DFT results

Q: What does r2SCAN+D3(BJ) give for orthorhombic ordered Cs0.25K0.5Li0.25Cl [Cmmm, #65] (remark: doubtful: the cell and its end members may not have kept one structure)?
A: The energy of mixing from CsK3Cl4 and CsLi3Cl4 in the Cmmm structure is -11.21 meV/atom.